Computed values

## bare W(110) slab, bis(ethylbenzene)molybdenum adsorbed on a full inhibitor layer of butylphosphonic acid (bound by BuPO3H2 → PC4H10O3* + ½ H2; 5.4 per nm²), less one molecule per cell,, A = 1.48 nm², P = 10 Pa
transition-state theory on optB88-vdW//r²SCAN+rVV10 results
remark: not checked against measurements; the reference layer relaxed to a lower form; with estimated vibrations
log10(θ) at adsorption-desorption equilibrium for the intact molecule, 250 °C, reactions ignored: -7.4

## a-SiO2 with a surface OH coverage of 4.1 per nm², RuO4 adsorbed on a full inhibitor layer of HCOOH (bound by HCOOH + OH* → CHO2* + H2O; 4.1 per nm²), less one molecule per cell,, A = 1.45 nm², P = 10 Pa
transition-state theory on r²SCAN+rVV10 results
remark: not checked against measurements; one patch of a glass that a learned potential made; the slab has a lower form; with estimated vibrations
log10(θ) at adsorption-desorption equilibrium for the intact molecule, 250 °C, reactions ignored: -5.3

## a-Si3N4 slab terminated by NH2 (4.3 nm⁻²) and NH (4.3 nm⁻²), tris(acetylacetonato)ruthenium adsorbed on a full inhibitor layer of acetic acid (bound by AcOH + NH2* → C2H3O2* + NH3; 4.3 per nm²), A = 1.16 nm², P = 10 Pa
transition-state theory on optB88-vdW//r²SCAN+rVV10 results
remark: not checked against measurements; crowded by its periodic images; one patch of a glass that a learned potential made; the slab has a lower form; with estimated vibrations
log10(θ) at adsorption-desorption equilibrium for the intact molecule, 250 °C, reactions ignored: -3.8

## bare Ru(0001), bis(diethylamino)silane adsorbed on a full inhibitor layer of (dimethylamino)trimethylsilane (bound by SiMe3(NMe2) → SiC5H14N* + ½ H2; 1.9 per nm²), 1.57 nm² cell, gas at 10 Pa
transition-state theory on r²SCAN+rVV10 results
remark: not checked against measurements; it binds more strongly between the inhibitors; with estimated vibrations
log10(θ) at adsorption-desorption equilibrium for the intact molecule, 250 °C, reactions ignored: -10.5